Computed values

compound & space group & system & theory & remark & result \\
\hline
MoFe4Pt & F-43m & neutral Fe-on-Pt antisite, 24-atom cell & DFT (r2SCAN) & doubtful & mean outward displacement of first-shell atoms from the defect site -0.010 Å; largest displacement of a host atom 0.028 Å \\
orthorhombic YBaNO (100) & #29 & slab thickness = 3.6 Å & hybrid DFT (HSE06) & - & surface energy per unit area 0.76 J/m^2 \\